bare WC(0001), ending in W, ordered monolayer of the thiol C6H6S (R-SH → RS* + ½ H2, R = phenyl), molecular coverage 3.9 nm⁻², 2 per periodic cell / optB88-vdW on rev-vdW-DF2 geometries (remark: this kind of calculation missed its lab check; such changes were mostly too negative; noisy by about 0.05 eV; a ring has leant over, and binds through its carbons) / work function shift ΔΦ on coating: -1.90 eV
bare Au(111), ordered monolayer of the alcohol C8H18O (R-OH → RO* + ½ H2, R = octyl), 5.49 molecules per nm², 2 per cell / optB88-vdW on rev-vdW-DF2 geometries (remark: this kind of calculation missed its lab check; such changes were mostly too negative; noisy by about 0.05 eV; without the herringbone reconstruction) / work function shift ΔΦ on coating: -0.70 eV